Simulation summary

compound & space group & functional & result \\
\hline
CoTaO4 & C2/m & r²SCAN+U & mean Co Bader volume 7.2 Å3; mean Ta Bader volume 9.7 Å3; mean O Bader volume 13.1 Å3 \\
Ga$_{5}$Au$_{2}$Mg$_{12}$ & C2/m, no. 12 & DFT (r2SCAN) & minimum magnesium–gold bond distance d$_{min}$ 2.66 Å; minimum Ga–Ga interatomic distance 2.73 Å; minimum gold–gallium bond distance d$_{min}$ 2.74 Å; minimum magnesium–gallium bond distance d$_{min}$ 2.76 Å \\